Computed values

Q: What does MACE-MPA-0 (machine-learned potential) give for Zr2VN3 (P-3m1)?
A: The formation energy per atom is -1.45 eV per atom.

Q: What does GW (G₀W₀@LDA) give for ordered Ge₀.₂₅Si₀.₇₅ (No. 115) ((110) biaxial strain, ε = +1.2%)?
A: The theoretical bandgap is 0.68 eV.

Task: estimate the DFT (PBEsol) result for ScAuO₂ (No. 194) (at the lattice parameters of ScAgO₂) (remark: doubtful).
Answer: ⟨d⟩ from the Au site to its 2 NNs 2.046 Å

Q: What does DFT-LDA give for CSi3 (R3m)?
A: The cell volume per atom is 13.9 Å³/atom.